Simulation summary

| Crystal | Space group | System | Functional | Remark | Result |
|---|---|---|---|---|---|
| α-aluminium oxide | R-3c | Y-Y pair (Y(Al)–Y(Al)), charge +1, spin 1/2, about C1 symmetry, nucleus: O with 3 Al at 1.88 to 2.01 Å and 1 Y at 2.51 Å, with the most spin | DD-PBE0 on HSE06 geometries | - | isotropic ¹⁷O HFCC -54.3 MHz; ¹⁷O anisotropic HFCC A_aniso (A∥ = A_iso + 2A_aniso) -103 MHz; ¹⁷O quadrupolar coupling constant CQ -10.8 MHz; Voronoi spin population of the atom 0.639 electrons |
| monoclinic zirconium oxide | P2_1/c | Ca-Ta pair (Ca(Zr)–Ta(Zr)), charge -2, spin 1/2, about C1 symmetry, nucleus: O with 1 Zr at 1.98 Å, 1 Ta at 2.00 Å and 1 Ca at 2.35 Å, 2.0 Å from the atom with the most spin | r2SCAN on HSE06 geometries | in a test radical the isotropic part was over 25% off the all-electron value | isotropic ¹⁷O HFCC 2.89 MHz; ¹⁷O anisotropic HFCC A_aniso (A∥ = A_iso + 2A_aniso) -1.65 MHz |
| monoclinic hafnium dioxide | P2_1/c | Sn-Zr pair (Sn(Hf)–Zr(Hf)), charge -1, spin 1/2, about C1 symmetry, nucleus: O with 1 Zr at 2.02 Å, 1 Hf at 2.10 Å and 1 Sn at 2.10 Å, 2.1 Å from the atom with the most spin | r2SCAN on HSE06 geometries | this charge is never the stable one; in a test radical the isotropic part was over 25% off the all-electron value | isotropic ¹⁷O HFCC -76.7 MHz; ¹⁷O anisotropic HFCC A_aniso (A∥ = A_iso + 2A_aniso) -8.98 MHz |